| Formula | Space group | Method | Result |
|---|---|---|---|
| MnY3C3 | Cmcm | r2SCAN meta-GGA | resistivity × MFP, worst axis 49.7 ×10⁻¹⁶ Ω m² |
| Rb3UO4 | Cmmm | HSE06 hybrid DFT | maximum absolute local magnetic moment on U (atomic-sphere integration) 0.82 μB |